Simulation summary

Q: What does r2SCAN+rVV10 give for an orthorhombic K₂S₃(110) slab [Cmc2₁, no. 36] (K-terminated, with S and S beneath)?
A: The surface energy γ is 0.3 J/m2.

Q: What does r²SCAN give for the (111) surface of Ba4YSbO8 [Cmmm] (ending in O over 2 Ba)?
A: The surface energy γ is 1.0 J/m2.

Task: estimate the r²SCAN result for the (110) surface of SrMg3Si3 [Cmcm] (ending in Sr over Mg).
Answer: surface energy γ 1.0 J/m2

Task: estimate the r²SCAN result for a monoclinic Ba₃LaPt₂O₉(001) slab [C2/c, no. 15] (terminated by a half layer of BaO, with O beneath).
Answer: surface energy γ 1.2 J/m2

Q: What does r²SCAN give for a monoclinic CuAl(100) slab [C2/m, no. 12] (Cu-terminated, with Al beneath)?
A: The surface energy γ is 0.8 J/m2.

Q: What does r²SCAN give for a hexagonal Ba₃InCl₃F₆(112̄0) slab [P6₃/m, no. 176] (Cl-terminated, with BaCl and BaF₂ beneath)?
A: The surface energy γ is 0.3 J/m2.

Task: estimate the r²SCAN result for the (100) surface of La3Au4Zn4 [Immm] (ending in La3Au4Zn4 over La3Au4Zn4).
Answer: surface energy γ 1.1 J/m2

Task: estimate the r²SCAN result for a (100)-oriented surface of barite (BaSO₄) (BaO-terminated, with 3 O beneath).
Answer: surface energy γ 0.7 J/m2